First-principles data

Al1 Cu2 Ni3 (space group P-3m1, No. 164), (0001) surface, 6.2-Å-thick slab | DFT (LDA) (remark: doubtful: it includes the strain energy of another functional's geometry) | γ_surf 2.44 J m⁻²
cation-ordered rock-salt Li3NbO4, Pb-on-Li substitution (Pb_Li), substituted fraction x = 1/12 | TASK | M_tot per cell 0.999 μB | largest on-site spin moment 0.451 μB
Mg2SeI2, Te substituting for Se in a sheet, 1 in 7 | WC | VBM depth below vacuum 6.14 eV
Ti2NbSb (space group P4/mmm), (110) surface, 4.9 Å film | DFT (r2SCAN) | work function Φ 4.29 eV
C6 Hf5 Zr1 (space group P-3m1, No. 164), neutral C vacancy (V_C) (site 1 of 3), supercell size: 36 atoms | hybrid DFT (HSE06) | mean density of states in a window of roughly ±0.4 eV centred on EF 0.094 states/eV per atom
Ge3 Hf1 Pd3 Sc2 (space group Amm2, No. 38), (110) surface, 3.7-Å-thick slab | DFT (r2SCAN) | work function Φ 3.90 eV
AsP, sheet | DFT (PBEsol) | VBM depth below vacuum 5.66 eV
Al1 Ga7 Se4 Te4 (space group P3m1, No. 156) | HISS | computed width of the largest electronic gap close to EF 1.188 eV | computed energy separation between the highest filled and lowest empty states 1.188 eV
As1 Ga1 In1 Sb1 (space group P4mm, No. 99), (110) surface, 13.4-Å-thick slab | hybrid DFT (HSE06) | computed energy band gap 0.00 eV
Ir3 Ni1, (100) surface slab, ca. 8 Å thick, outermost iridium exchanged for beryllium | hybrid DFT (HSE06) | mean density of states in a window of roughly ±0.2 eV centred on EF 0.392 states/eV per atom
Ni1 Pd3 (space group P63/mmc, No. 194), (0001) surface, 8.8-Å-thick slab | SCAN+rVV10 | total magnetic moment per atom 0.55 Bohr magnetons per atom
Ga2 In1 P2 Sb1 (space group Cm, No. 8) | vdW-DF | conduction-band effective mass 0.05 m_0
Al2 As1 Sb1 (space group P3m1, No. 156), (11-20) surface, 8.3-Å-thick slab | DFT (r2SCAN) | γ_surf 0.58 J m⁻²
Hf1 Pd6 Zn5 (space group Cmmm, No. 65) | rev-vdW-DF2 (remark: doubtful: it includes the strain energy of another functional's geometry) | heat of formation -0.62 eV per atom
hcp Mg, neutral H interstitial (H_i), supercell size: 36 atoms | DFT (r2SCAN) | mean density of states in a window of roughly ±0.4 eV centred on EF 0.345 states/eV per atom
Ag1 Ba2 Ir1 N1 (space group P4/mmm, No. 123) | optB88-vdW | mean density of states in a window of roughly ±0.4 eV centred on EF 0.395 states/eV per atom
Au1 I2 Rb3 (space group I4/mmm, No. 139), (100) surface, 5.1-Å-thick slab | DFT (PBEsol) | γ_surf 0.16 J m⁻²
As1 Ba1 Cu1 (space group P213, No. 198), (001) surface, 16.5-Å-thick slab | AM05 (remark: doubtful: it includes the strain energy of another functional's geometry) | γ_surf 0.74 J m⁻²
O4 Si1 Sr2 (space group Fddd, No. 70), (001) surface, 9.7-Å-thick slab | DFT (r2SCAN) | computed energy band gap 4.05 eV
Cu1 Ni1 Si2 Y1 (space group I-4m2, No. 119), (100) surface, 7.9-Å-thick slab | DFT (LDA) | work function Φ 4.37 eV
C6 Hf1 Ta5 (space group P4/mmm, No. 123), neutral antisite Hf on the Ta sublattice (Hf_Ta) (site 2 of 3), supercell size: 48 atoms | DFT (PBEsol) | mean density of states in a window of roughly ±0.4 eV centred on EF 0.291 states/eV per atom
InGa6AlN8 (space group F-43m), neutral In interstitial, 32-atom cell | hybrid DFT (HSE06) | computed width of the largest electronic gap close to EF 1.563 eV | computed energy separation between the highest filled and lowest empty states 0.000 eV
Mg5Y (space group P4/mmm), (101) surface, 10.0 Å film | hybrid DFT (HSE06) | mean density of states in a window of roughly ±0.2 eV centred on EF 0.613 states/eV per atom
Fe2 Pt3 Rh4 (space group C2/m, No. 12) | MACE-MPA-0 (machine-learned potential) (remark: not the ground state) | average volume per atom 14.3 Å³ per atom